{"formula": "Mg2Y3Lu", "sg": "P4/mmm", "xc": "PBEsol", "near-Fermi-level density of states (DOS, window half-width ≈ 0.2 eV) [states/eV per atom]": 1.335, "G_H [GPa]": 21.29, "E_VRH [GPa]": 54.74, "c11 [GPa]": 62.98, "c12 [GPa]": 31.67, "c13 [GPa]": 37.80}
{"formula": "Ga2Al3", "sg": "R-3m", "xc": "r2SCAN+SOC", "near-Fermi-level density of states (DOS, window half-width ≈ 0.2 eV) [states/eV per atom]": 0.387}
{"formula": "hexagonal Ru₅Nb", "sg": "P6̄2m", "xc": "optB88-vdW", "near-Fermi-level density of states (DOS, window half-width ≈ 0.2 eV) [states/eV per atom]": 1.039}
{"formula": "orthorhombic PtSbTe", "sg": "Pmn2₁", "xc": "r2SCAN", "near-Fermi-level density of states (DOS, window half-width ≈ 0.2 eV) [states/eV per atom]": 0.506}
{"formula": "W", "sg": "Pm-3n", "case": "-1.5% biaxial strain in the (001) plane", "xc": "mBEEF", "near-Fermi-level density of states (DOS, window half-width ≈ 0.2 eV) [states/eV per atom]": 0.302, "E(ε) − E(0) [meV/atom]": 17.34, "average in-plane normal stress (+ tensile, − compressive) [GPa]": -11.86}
{"formula": "orthorhombic TiNb₃CN₂", "sg": "Immm", "xc": "HSE06", "near-Fermi-level density of states (DOS, window half-width ≈ 0.2 eV) [states/eV per atom]": 0.379}
{"formula": "Ba2Ir2RhAuB4", "sg": "C222", "xc": "LDA", "near-Fermi-level density of states (DOS, window half-width ≈ 0.2 eV) [states/eV per atom]": 0.344}
{"formula": "hexagonal Pt₂Ge", "sg": "P6₃/mmc", "xc": "WC", "near-Fermi-level density of states (DOS, window half-width ≈ 0.2 eV) [states/eV per atom]": 0.518}
{"formula": "orthorhombic NiAlW₂", "sg": "Pmm2", "case": "at the lattice parameters of W₂IrNi", "xc": "PBEsol", "near-Fermi-level density of states (DOS, window half-width ≈ 0.2 eV) [states/eV per atom]": 0.885, "Fermi velocity averaged over the Fermi surface [10⁵ m/s]": 2.689, "direction-averaged Drude plasma frequency [eV]": 4.244, "product of resistivity and electron mean free path, averaged over directions [10⁻¹⁶ Ω m²]": 9.549}
{"formula": "Ni6InSn", "sg": "P-6m2", "xc": "r2SCAN+SOC", "near-Fermi-level density of states (DOS, window half-width ≈ 0.2 eV) [states/eV per atom]": 1.027}
{"formula": "orthorhombic AlAgMg", "sg": "Cmcm", "xc": "r2SCAN", "near-Fermi-level density of states (DOS, window half-width ≈ 0.2 eV) [states/eV per atom]": 0.273, "direction-averaged Drude plasma frequency [eV]": 6.288, "product of resistivity and electron mean free path, averaged over directions [10⁻¹⁶ Ω m²]": 13.41}
{"formula": "Ti2Ta2Ru", "sg": "I4/mmm", "xc": "HSE06", "near-Fermi-level density of states (DOS, window half-width ≈ 0.2 eV) [states/eV per atom]": 0.819}
{"formula": "hexagonal ZrC₂", "sg": "P6/mmm", "case": "at the lattice parameters of ZrB₂", "xc": "rSCAN", "near-Fermi-level density of states (DOS, window half-width ≈ 0.2 eV) [states/eV per atom]": 0.310, "Fermi velocity averaged over the Fermi surface [10⁵ m/s]": 8.388}
{"formula": "monoclinic Ag₃CuNi", "sg": "Cm", "case": "external pressure of 4 GPa", "xc": "r2SCAN", "near-Fermi-level density of states (DOS, window half-width ≈ 0.2 eV) [states/eV per atom]": 0.402}
{"formula": "rhombohedral IrBa", "sg": "R3̄m", "xc": "HSE06", "near-Fermi-level density of states (DOS, window half-width ≈ 0.2 eV) [states/eV per atom]": 1.104, "Fermi velocity averaged over the Fermi surface [10⁵ m/s]": 3.555}
{"formula": "tetragonal GaAlMn₂LaC", "sg": "P4mm", "xc": "LDA", "near-Fermi-level density of states (DOS, window half-width ≈ 0.2 eV) [states/eV per atom]": 0.557, "spin polarisation of the electronic states near the Fermi level [%]": -26.79, "largest atomic spin magnetic moment [μ_B]": 0.715}
{"formula": "tetragonal Pd₄Se", "sg": "P4̄2₁c", "case": "(001) plane strained biaxially by -3%", "xc": "r2SCAN+SOC", "near-Fermi-level density of states (DOS, window half-width ≈ 0.2 eV) [states/eV per atom]": 0.458, "E(ε) − E(0) [meV/atom]": 11.24, "average in-plane normal stress (+ tensile, − compressive) [GPa]": -3.467}
{"formula": "trigonal SnGe", "sg": "P3̄m1", "xc": "SCAN", "near-Fermi-level density of states (DOS, window half-width ≈ 0.2 eV) [states/eV per atom]": 0.215, "Fermi velocity averaged over the Fermi surface [10⁵ m/s]": 4.597}
{"formula": "D1a Ni₄W", "case": "+2% strain along the [100] axis, no transverse cell relaxation", "xc": "r2SCAN", "near-Fermi-level density of states (DOS, window half-width ≈ 0.2 eV) [states/eV per atom]": 0.881, "E(ε) − E(0) [meV/atom]": 4.955, "uniaxial stress (+ tensile, − compressive) [GPa]": 6.870}
{"formula": "InB4Sb5", "sg": "Imm2", "xc": "PBEsol", "near-Fermi-level density of states (DOS, window half-width ≈ 0.2 eV) [states/eV per atom]": 0.141}
{"formula": "rhombohedral Ru₂N", "sg": "R3̄m", "case": "external pressure of 8 GPa", "xc": "r2SCAN", "near-Fermi-level density of states (DOS, window half-width ≈ 0.2 eV) [states/eV per atom]": 1.013, "Fermi velocity averaged over the Fermi surface [10⁵ m/s]": 4.506}
{"formula": "orthorhombic ZnNiRhCa₂", "sg": "Imm2", "case": "external pressure of 6 GPa", "xc": "PBEsol", "near-Fermi-level density of states (DOS, window half-width ≈ 0.2 eV) [states/eV per atom]": 0.419}
{"formula": "hexagonal W₃N", "sg": "P6₃22", "xc": "MS-B86bl", "near-Fermi-level density of states (DOS, window half-width ≈ 0.2 eV) [states/eV per atom]": 0.512}
{"formula": "trigonal CoCu₂", "sg": "P3̄m1", "xc": "HSE12", "near-Fermi-level density of states (DOS, window half-width ≈ 0.2 eV) [states/eV per atom]": 0.305, "spin polarisation of the electronic states near the Fermi level [%]": -18.00, "largest atomic spin magnetic moment [μ_B]": 2.058}
{"formula": "orthorhombic VMo₂ZrSi₄", "sg": "Pmm2", "xc": "optPBE-vdW", "near-Fermi-level density of states (DOS, window half-width ≈ 0.2 eV) [states/eV per atom]": 0.624}
{"formula": "BaMnSnSb", "sg": "Cmcm", "xc": "PBEsol+SOC", "remark": "doubtful: the result may owe much to the strain of another method's geometry", "near-Fermi-level density of states (DOS, window half-width ≈ 0.2 eV) [states/eV per atom]": 0.746, "largest atomic spin magnetic moment [μ_B]": 3.636}
{"formula": "tetragonal BaMgSiSn₂", "sg": "I4̄m2", "case": "at the lattice parameters of BaMgGaSn₂", "xc": "PBEsol", "near-Fermi-level density of states (DOS, window half-width ≈ 0.2 eV) [states/eV per atom]": 0.326}
{"formula": "tetragonal RuCrTa₂", "sg": "P4/mmm", "xc": "PBEsol", "near-Fermi-level density of states (DOS, window half-width ≈ 0.2 eV) [states/eV per atom]": 0.392, "Fermi velocity averaged over the Fermi surface [10⁵ m/s]": 3.624, "G_H [GPa]": 105.3, "E_VRH [GPa]": 278.6, "c11 [GPa]": 457.3, "c12 [GPa]": 165.2}
{"formula": "cubic ZnAgPdSc", "sg": "F4̄3m", "xc": "HSE06", "near-Fermi-level density of states (DOS, window half-width ≈ 0.2 eV) [states/eV per atom]": 0.428, "Fermi velocity averaged over the Fermi surface [10⁵ m/s]": 7.797, "G_H [GPa]": 28.81, "E_VRH [GPa]": 79.28, "c11 [GPa]": 125.1, "c12 [GPa]": 97.19}
{"formula": "tetragonal Ru₂YGeSi", "sg": "I4mm", "case": "(001) plane strained biaxially by +2%", "xc": "HSE06", "remark": "doubtful: the average over energy may be far from the value at the Fermi level itself, and can even change the other way", "near-Fermi-level density of states (DOS, window half-width ≈ 0.2 eV) [states/eV per atom]": 0.352}
{"formula": "WPd3", "sg": "I4/mmm", "case": "on the lattice of NbPd3", "xc": "OFR2", "near-Fermi-level density of states (DOS, window half-width ≈ 0.2 eV) [states/eV per atom]": 0.682, "Fermi velocity averaged over the Fermi surface [10⁵ m/s]": 3.825}
{"formula": "tetragonal CuZrY", "sg": "P4/nmm", "xc": "rMS-RPBEl", "near-Fermi-level density of states (DOS, window half-width ≈ 0.2 eV) [states/eV per atom]": 0.763}